Simulation summary

Within transition-state theory on r2SCAN+rVV10, the reaction Se-Se + HCl → Se-Cl + H-Se of one molecule with one Se-Se bond in GeSe2 (amorphous) (at one 2.34 Å bond picked for a low transition state and for a low product, with the attacked Se bonded to 1 Se and 1 Ge, and the leaving Se to 1 Se and 1 Ge at an angle of 101° to the bond) (remark: not checked against measurements; a learned potential made the glass; other bonds change too; the highest of 2 saddles; the attacked bond doesn't fully break; counted from a lower form of the glass; no tunnelling or back reaction) is found to have a log10 per-bond rate (s⁻¹, equilibrated with 1 bar of gas, 400 °C) of -1.1 and a log10 per-bond rate (s⁻¹, equilibrated with 1 bar of gas, 900 °C) of 2.2.